First-principles data

LDA predicts that tetragonal Na2TlNbO4 (No. 121) (-1% biaxial strain in the (110) plane) has a mean electron mass of 0.62 m_e.

GGA-PBEsol predicts that orthorhombic ordered Sc0.2Al0.8N (No. 71) has a mean electron mass of 0.49 m_e.

GGA-PBEsol gives In4Si3GeO14 (R-3m) a mean electron mass of 0.25 m_e.

WC gives monoclinic HgTl2PbBr4 (No. 12) (-0.5% biaxial strain in the (100) plane) a mean electron mass of 0.31 m_e.